Simulation summary

Q: What does scalar-relativistic r2SCAN give for a single gas-phase pair of neutral Li and Ge atoms (lowest-energy electronic solution found)?
A: The highest occupied orbital eigenvalue εH at 1.3 Å is -4.24 eV, the highest occupied orbital eigenvalue εH at 1.4 Å is -4.08 eV, the highest occupied orbital eigenvalue εH at 1.5 Å is -4.06 eV, the highest occupied orbital eigenvalue εH at 1.6 Å is -4.23 eV, the highest occupied orbital eigenvalue εH at 1.8 Å is -4.50 eV and the highest occupied orbital eigenvalue εH at 2 Å is -4.29 eV.

Q: What does scalar-relativistic r2SCAN give for a single gas-phase pair of neutral I and Hf atoms (lowest-energy electronic solution found)?
A: The highest occupied orbital eigenvalue εH at 0.9 Å is -3.95 eV, the highest occupied orbital eigenvalue εH at 1 Å is -4.08 eV, the highest occupied orbital eigenvalue εH at 1.1 Å is -3.84 eV, the highest occupied orbital eigenvalue εH at 1.2 Å is -4.22 eV, the highest occupied orbital eigenvalue εH at 1.3 Å is -3.46 eV and the highest occupied orbital eigenvalue εH at 1.4 Å is -3.73 eV.

Q: What does scalar-relativistic r2SCAN give for an isolated pair of neutral Ca and Ge atoms (lowest electronic state found)?
A: The highest occupied orbital eigenvalue εH at 1.1 Å is -3.73 eV, the highest occupied orbital eigenvalue εH at 1.2 Å is -3.69 eV, the highest occupied orbital eigenvalue εH at 1.3 Å is -3.64 eV, the highest occupied orbital eigenvalue εH at 1.4 Å is -3.56 eV, the highest occupied orbital eigenvalue εH at 1.5 Å is -3.47 eV and the highest occupied orbital eigenvalue εH at 1.6 Å is -3.37 eV.

Task: estimate the scalar-relativistic r2SCAN result for a single gas-phase pair of neutral Li and B atoms (lowest-energy electronic solution found).
Answer: highest occupied orbital eigenvalue εH at 1.2 Å -5.02 eV, highest occupied orbital eigenvalue εH at 1.3 Å -4.67 eV, highest occupied orbital eigenvalue εH at 1.4 Å -4.38 eV, highest occupied orbital eigenvalue εH at 1.5 Å -4.16 eV, highest occupied orbital eigenvalue εH at 1.6 Å -3.97 eV and highest occupied orbital eigenvalue εH at 1.8 Å -3.53 eV

Task: estimate the scalar-relativistic r2SCAN result for an isolated pair of neutral Fe and Mo atoms (lowest electronic state found).
Answer: highest occupied orbital eigenvalue εH at 1.2 Å -2.37 eV, highest occupied orbital eigenvalue εH at 1.3 Å -2.70 eV, highest occupied orbital eigenvalue εH at 1.4 Å -2.93 eV, highest occupied orbital eigenvalue εH at 1.5 Å -3.09 eV, highest occupied orbital eigenvalue εH at 1.6 Å -3.20 eV and highest occupied orbital eigenvalue εH at 1.8 Å -3.63 eV

Task: estimate the scalar-relativistic r2SCAN result for a single gas-phase pair of neutral Te and Ba atoms (lowest-energy electronic solution found).
Answer: highest occupied orbital eigenvalue εH at 0.35 Å -3.04 eV, highest occupied orbital eigenvalue εH at 0.4 Å -3.87 eV, highest occupied orbital eigenvalue εH at 0.45 Å -4.56 eV, highest occupied orbital eigenvalue εH at 0.5 Å -7.25 eV, highest occupied orbital eigenvalue εH at 0.6 Å -5.91 eV and highest occupied orbital eigenvalue εH at 0.7 Å -5.15 eV

Task: estimate the scalar-relativistic r2SCAN result for a single gas-phase pair of neutral Cr and Cu atoms (lowest-energy electronic solution found).
Answer: highest occupied orbital eigenvalue εH at 2 Å -3.99 eV and highest occupied orbital eigenvalue εH at 2.2 Å -4.10 eV

Task: estimate the scalar-relativistic r2SCAN result for a single gas-phase pair of neutral Al and Xe atoms (lowest-energy electronic solution found).
Answer: highest occupied orbital eigenvalue εH at 0.25 Å -2.16 eV, highest occupied orbital eigenvalue εH at 0.3 Å -2.18 eV, highest occupied orbital eigenvalue εH at 0.35 Å -2.18 eV, highest occupied orbital eigenvalue εH at 0.4 Å -1.82 eV, highest occupied orbital eigenvalue εH at 0.45 Å -3.03 eV and highest occupied orbital eigenvalue εH at 0.5 Å -2.54 eV

Q: What does scalar-relativistic r2SCAN give for a single gas-phase pair of neutral Se and Xe atoms (lowest-energy electronic solution found)?
A: The highest occupied orbital eigenvalue εH at 1.3 Å is -4.51 eV, the highest occupied orbital eigenvalue εH at 1.4 Å is -4.63 eV, the highest occupied orbital eigenvalue εH at 1.5 Å is -4.75 eV, the highest occupied orbital eigenvalue εH at 1.6 Å is -4.87 eV, the highest occupied orbital eigenvalue εH at 1.8 Å is -5.08 eV and the highest occupied orbital eigenvalue εH at 2 Å is -5.22 eV.

Q: What does scalar-relativistic r2SCAN give for an isolated pair of neutral Pd and Te atoms (lowest electronic state found)?
A: The highest occupied orbital eigenvalue εH at 0.35 Å is -4.28 eV, the highest occupied orbital eigenvalue εH at 0.4 Å is -4.72 eV, the highest occupied orbital eigenvalue εH at 0.45 Å is -5.08 eV, the highest occupied orbital eigenvalue εH at 0.5 Å is -6.03 eV, the highest occupied orbital eigenvalue εH at 0.6 Å is -4.94 eV and the highest occupied orbital eigenvalue εH at 0.7 Å is -3.87 eV.

Q: What does scalar-relativistic r2SCAN give for a single gas-phase pair of neutral Nb and Ir atoms (lowest-energy electronic solution found)?
A: The highest occupied orbital eigenvalue εH at 1.4 Å is -3.55 eV, the highest occupied orbital eigenvalue εH at 1.5 Å is -3.62 eV, the highest occupied orbital eigenvalue εH at 1.6 Å is -3.70 eV, the highest occupied orbital eigenvalue εH at 1.8 Å is -3.89 eV and the highest occupied orbital eigenvalue εH at 2 Å is -4.10 eV.

Q: What does scalar-relativistic r2SCAN give for a single gas-phase pair of neutral C and Re atoms (lowest-energy electronic solution found)?
A: The highest occupied orbital eigenvalue εH at 0.5 Å is -3.65 eV, the highest occupied orbital eigenvalue εH at 0.6 Å is -3.80 eV, the highest occupied orbital eigenvalue εH at 0.7 Å is -4.02 eV, the highest occupied orbital eigenvalue εH at 0.8 Å is -3.93 eV, the highest occupied orbital eigenvalue εH at 0.9 Å is -3.51 eV and the highest occupied orbital eigenvalue εH at 1 Å is -4.27 eV.